We ran GGA-PBEsol on a (010)-oriented surface of indium sulphide (In2S3) (space group Fddd, #70) (8.0 Å film) and found that its electron affinity is 5.04 eV.

When Sn_Bi (site 1 of 3) in La6SbBi5 (space group C2/m, #12) (1 in 15) is calculated with HSE, the substitution energy is 1.34 eV.